Computed values

1. TiMoS2Te2 (P-6m2), +1.5% biaxial strain parallel to (0001): r2SCAN+rVV10 net magnetic moment 0.0 μB per atom
2. Li2FeS3 (C2/m): PBE+U net magnetic moment 0.7 μB per atom
3. cubic SRO (Pm-3m): AM05 (remark: not the ground state; doubtful) net magnetic moment 0.4 μB per atom [measured: SrRuO3 (GdFeO3-type orthorhombic perovskite, Pnma): saturation moment per atom = 0.32 μB (approximate)]
4. VMoCrNi9 (R3m): DFT-PBE net magnetic moment 0.0 μB per atom
5. iron(II) oxide (FeO) (Fm-3m): DFT (LDA) net magnetic moment 2.0 μB per atom
6. K2NiO2 (I4/mmm): TASK net magnetic moment 0.4 μB per atom
7. beta-manganese dioxide (P4_2/mnm): DFT-PBEsol (remark: not the ground state) net magnetic moment 1.0 μB per atom
8. La3V5SnO14 (C2): DFT (r2SCAN) net magnetic moment 0.1 μB per atom
9. RuCo5 (P-3m1), -2.4% biaxial strain in the (0001) plane: DFT-PBE net magnetic moment 1.3 μB per atom
10. BeCo2O3 (Imm2), -3% (001) biaxial strain, out-of-plane dimension fixed: AM05 net magnetic moment 0.0 μB per atom
11. CaMnSSe (Cm), -1.6% uniaxial strain parallel to [100]: AM05 net magnetic moment 0.0 μB per atom
12. spinel cobalt gallate: hybrid DFT (HSE06) (remark: not the ground state) net magnetic moment 0.4 μB per atom
13. CaMnSb2 (I4/mmm), at 8 GPa: PBE0 net magnetic moment 0.0 μB per atom
14. Ni (Im-3m): DFT-PBE net magnetic moment 0.6 μB per atom [measured: Ni (bcc, Im-3m): saturation moment per atom = 0.52 μB (film, grown on GaAs(100), thickness up to 3.5 nm)]
15. WV3O8 (Cmmm): DFT-PBE net magnetic moment 0.4 μB per atom
16. lead manganite (PbMnO3) (P6_3/mmc): PBEsol+U net magnetic moment 0.6 μB per atom
17. Co2CuAl (P4/mmm): revTPSS net magnetic moment 0.3 μB per atom
18. CuMnSb (I-4m2), -1% biaxial strain parallel to (001): DFT-PBEsol net magnetic moment 0.0 μB per atom
19. La4Mn3FeSi4 (I-42m): DFT-PBEsol net magnetic moment 0.4 μB per atom
20. HfCrC (P3m1): revPBE net magnetic moment 0.3 μB per atom
21. Fe3Co2Mn (P-3m1): vdW-DF2 net magnetic moment 2.2 μB per atom
22. Sr2TiRuO6 (P4/mmm), at a pressure of 6 GPa: DFT-PBE (remark: doubtful) net magnetic moment 0.1 μB per atom
23. CrMnO4 (P21/m): PBE+U net magnetic moment 0.8 μB per atom [measured: Mn0.5Cr0.5O2 (alloy, orthorhombically distorted rutile, CaCl2 type, Pnnm): saturation moment per atom = 0.107 μB]
24. Ca2TiVO6 (P4/mmm), at a pressure of 1.5 GPa: DFT-PBEsol (remark: doubtful) net magnetic moment 0.1 μB per atom